Calculated properties

HSE06 run on Aurivillius-phase SrBi2Ta2O9 (Cmc2_1), Mg substituting for Bi (remark: a further charge may be stable; not checked against measurements) finished: q_max (stable charge states) = 1 e, lowest stable charge state = -1 e
r²SCAN+rVV10 run on adsorbed 6-atom Bi cluster on hydroxylated monoclinic-phase HfO2(-111) carrying 2.3 terminal and 2.3 bridging OH per nm², no reaction with the surface (remark: this method missed its lab check) finished: flat-lying to heaped or upright conversion energy = -1.48 eV